Computed values

* YCrO3 (Pnma): vdW-DF (remark: not the ground state) total magnetic moment per atom 0.6 μ_B/atom
* RbLi₂CrO₄ (I-42m), FM state: r²SCAN total magnetic moment per atom 0.1 μ_B/atom